Task: estimate the rev-vdW-DF2//r²SCAN+rVV10 result for the reaction I(g) → I(surface) on I adsorbed on clean Al(110), coverage 6.7 nm⁻² (surface unit cell of 0.90 nm²) (remark: r2SCAN+rVV10 missed its lab check).
Answer: mean ΔE_rxn from zero up to this coverage -2.60 eV

Task: estimate the r²SCAN+rVV10 result for Si0.5Ge0.5(100)-(2×1) with H-capped dimers (one H per dimer atom) and adsorbed H2 (molecularly adsorbed at 0.82 per nm²) (remark: has an imaginary mode, so may not be a minimum; one random arrangement of the alloy).
Answer: E_def,surf 0.00 eV, adsorbate preparation energy 0.00 eV, interaction energy between the deformed adsorbate and the deformed surface -0.05 eV, nonlocal correlation contribution to the adsorption energy (dispersion) -0.05 eV, change in zero-point energy upon adsorption 0.02 eV and highest harmonic vibrational frequency of the adsorbate 4388 cm-1